Calculated properties

- triclinic ordered Hf0.75Zr0.25Se2 [No. 2]: LDA (remark: doubtful: it includes the strain energy of another functional's geometry) formation energy -1.37 eV per atom
- hexagonal ZrMo2N3 [No. 182], under biaxial strain of -2.4% in the (11-20) plane: PET-OMat-S (machine-learned potential) energy difference ΔE with respect to the unstrained lattice 20.41 meV/atom, average in-plane normal stress (+ tensile, − compressive) -12.50 GPa
- rhombohedral Li2CoMn3O8 [No. 160]: vdW-DF-cx magnetization M 0.41 μB per atom
- CoNiCu [P3m1]: r²SCAN (remark: doubtful: it includes the strain energy of another functional's geometry) formation energy 0.06 eV per atom
- cubic Sr2TiSnO6 [No. 225], at a pressure of 6 GPa: HSE06 theoretical direct band gap 4.888 eV
- rhombohedral aluminum hydride [No. 167], under uniaxial strain of +2% in the [0001] direction: LDA (remark: without LO-TO splitting) highest optical phonon frequency at Γ 1862 1/cm
- La5Sn3 [P63/mcm], +1% biaxial strain in the (10-10) plane: PBEsol density of states N(E) averaged over approximately EF ± 0.4 eV 1.132 states/eV per atom, energy difference ΔE with respect to the unstrained lattice 1.392 meV/atom, average in-plane normal stress (+ tensile, − compressive) 0.777 GPa
- Nb2Ta2CN3 [Cmmm]: r²SCAN density of states N(E) averaged over approximately EF ± 0.2 eV 0.357 states/eV per atom